DFT results

Crystal & Symmetry & System & Method & Remark & Diffusion activation energy at constant vacancy concentration [eV] \\
\hline
titanium monosilicide (TiSi) & #62 & vacancy-mediated migration of K, substituting for Si, with an Si vacancy partner, cell setting b < c < a & RPBE on r2SCAN geometries & the same calculation in r2SCAN missed its lab check; an upper bound & 0.64 \\